[r2SCAN+rVV10] bare Cu(111) surface, full inhibitor layer of trimethylamine (bound by NMe3 → C3H8N* + ½ H2), 2.7 molecules per nm² in a 1.48 nm² surface cell (remark: the full layer is unfavourable at 200 °C and 100 Pa; this layer may not form): largest gap diameter with the least tightly bound molecule missing = 5.8 Å, fraction of surface area covered by the molecules' vdW spheres = 0.75, diameter of the largest gap in the layer = 2.1 Å, mean thickness of the molecular layer, from the surface to each molecule's top atom = 4.0 Å
[r2SCAN+rVV10] amorphous HfO2 with 6.7 OH per nm², full inhibitor layer of diethyl sulfide (bound by Et2S → Et2S*), 1.19 nm² cell, 2.5 molecules per nm² (remark: one patch of a glass that a learned potential made; this layer may not form): largest gap diameter with the least tightly bound molecule missing = 5.6 Å, fraction of surface area covered by the molecules' vdW spheres = 0.76, diameter of the largest gap in the layer = 3.6 Å, mean thickness of the molecular layer, from the surface to each molecule's top atom = 3.2 Å
[r2SCAN+rVV10] (2×1) oxygen-covered W(110) surface (½ ML in threefold sites), full inhibitor layer of (dimethylamino)trimethylsilane (bound by SiMe3(NMe2) → SiC3H9* + C2H6N*), 1.2 molecules per nm² in a 1.70 nm² surface cell (remark: sensitive to the site): largest gap diameter with the least tightly bound molecule missing = 8.9 Å, fraction of surface area covered by the molecules' vdW spheres = 0.63, diameter of the largest gap in the layer = 3.4 Å, mean thickness of the molecular layer, from the surface to each molecule's top atom = 3.8 Å
[r2SCAN+rVV10] bare Ru(0001) surface, full inhibitor layer of dichlorodimethylsilane (bound by SiMe2Cl2 → SiC2H5Cl2* + ½ H2), 2.5 molecules per nm² in a 1.57 nm² surface cell (remark: a denser layer of further products may form; a molecule has in effect broken): largest gap diameter with the least tightly bound molecule missing = 5.7 Å, fraction of surface area covered by the molecules' vdW spheres = 0.82, diameter of the largest gap in the layer = 1.9 Å, mean thickness of the molecular layer, from the surface to each molecule's top atom = 5.2 Å
[r2SCAN+rVV10] bare Mo(110) surface, full inhibitor layer of trichloro(propyl)silane (bound by Si(nPr)Cl3 → SiC3H7* + 3 Cl*), 2.0 molecules per nm² in a 1.54 nm² surface cell (remark: the first product reacted further): largest gap diameter with the least tightly bound molecule missing = 4.1 Å, fraction of surface area covered by the molecules' vdW spheres = 0.90, diameter of the largest gap in the layer = 1.6 Å, mean thickness of the molecular layer, from the surface to each molecule's top atom = 6.2 Å